First-principles data

When Ta$_5$Te$_4$ (space group I4/m) is calculated with DFT-PBEsol, the formation energy is -0.19 eV/atom. When a (01-18)-oriented surface of Ca$_{16}$Bi$_{12}$Sc$_{15}$TaS$_{20}$ (space group R3m) is calculated with DFT (r2SCAN) (remark: on the Ca7Bi4Sc5S10 side of (01−18), next to Sc), the energy of H2's fragments side by side in r2SCAN is 1.09 eV. We ran DFT (r2SCAN) on the (110) surface of Ti2Al5Ge (space group Cmmm) and found that its surface energy is 1.45 J/m2. We ran hybrid DFT (HSE06) on MgF2 (space group Pa-3) and found that its computed least direct gap is 9.39 eV. Experiment gives MgF2 (P42/mnm) a band gap of 12.0 eV. We ran DFT (r2SCAN) on spinel AgIn$_5$S$_8$ and found that its shear modulus is 22 GPa and its Young's modulus is 61 GPa. When Rh$_4$GeO$_8$ (space group F-43m) is calculated with hybrid DFT (HSE06), the magnetic moment is 0.00 μB/atom. When a (110)-oriented surface of RbGaSe$_2$ (space group I4/mcm) is calculated with DFT (r2SCAN), the ionization potential is 3.31 eV. We ran hybrid DFT (HSE06) on In2AlP3 (space group Cmc21) and found that its computed band gap is 2.26 eV.